First-principles data

Calculations on the reaction Al(dmap)(CH3)2* → Al(CH3)2* + dmap* on Cu(111) (dmap: 1-dimethylamino-2-propoxide) with r²SCAN+rVV10//rev-vdW-DF2 (remark: this method puts whole depositions too far uphill) yield a reaction energy (each species adsorbed separately) of 0.60 eV.
Calculations on an O vacancy with 2 La in place of 2 Hf beside it near the interface of amorphous HfO2 on monolayer MoS2 (1.1 Å from interface 1 on the amorphous HfO2 side) with HSE06+D3(BJ) (remark: one site in one model; the defect moves or rebonds away from this site; a lower structure may be missing; a nearby site is lower; a lower state of another sort isn't counted; a hybrid's energy for a metal is a doubtful reference; not checked against measurements) yield a passivation reaction energy (negative if exothermic) exchanging atoms with double hcp La and hcp Hf (Fermi level at mid-gap of monolayer MoS2) of 2.22 eV.
With r²SCAN, we obtain for an In atom (with a share of the trapped electrons; neighbours O at 2.25, 2.26, 2.26 and 2.36 Å; nearest metal Zn at 3.04 Å; 1.9 Å from the defect) at an O vacancy with one H 2.6 Å away (charge -1; as H on metal; the missing O was bonded to 3 In; the metals nearest to the vacant site are In at 1.9 Å, In at 2.2 Å, In at 2.3 Å, In at 2.9 Å and Zn at 3.2 Å) in a-In–Ga–Zn–O with cation ratio In:Ga:Zn = 10:1:1 (remark: a learned potential made the glass; it may ionize in a larger cell; metals trap two of the electrons, and in HSE06 such forms are almost never as stable as charge +1) a gain of s electrons in the atom's sphere (relative to the same atom without the defect) of 0.15.
With RPBE, we obtain for one Al atom adsorbed on the Ti(0001) slab with an applied equibiaxial tensile strain of 1.5% (remark: the same calculation in r2SCAN+rVV10 missed its lab check on metal adatoms) an adsorption energy from the free atom (negative if bound) of -3.216 eV.